Simulation summary

Formula; Space group; Case; observed; Functional; Theoretical E_gap [eV]
K2ZrTaN6; P4/mmm, #123; ordered, space group P4/mmm, 67% unlike pairs; -; rMS-RPBEl; 0.0
Mg5ZnSe3Te3; P3m1, #156; +1.5% biaxial strain in (11-20), no Poisson relaxation; -; DFT-r2SCAN; 2.1
UAs2 (uranium diarsenide); Pnma, #62; +3.6% biaxial strain parallel to (100); unstrained UAs2 (P4/nmm): band gap 0 eV (a metal, no gap); DFT-HSE06; 0.0
ordered Rb1.5K0.5HgPb; Pm, #6; -; -; DFT-HSE06; 0.5
Sn2S3Se; P-1; -; -; HSE06+D3(BJ); 1.6
PbBi2Te2Se2; P2/m, #10; ε_[100] = -1.5%, uniaxial; -; rev-vdW-DF2; 0.3
VMo2NbO8; P2/m, #10; +1% biaxial strain parallel to (100); -; DFT-PBEsol; 0.0
PtCu; C2, #5; -2.4% biaxial strain parallel to (100); -; DFT-r2SCAN; 0.0
Cs2TlCl5; I4mm, #107; -; -; r²SCAN0; 4.5
ordered Fe7Al0.5Ga0.5; Cmmm, #65; -; -; HSE12; 0.0
MnCoNi2; Pmmm, #47; +1.5% biaxial strain parallel to (001); -; DFT (LDA); 0.0
LiLuNiPb; F-43m, #216; -; -; HISS; 0.4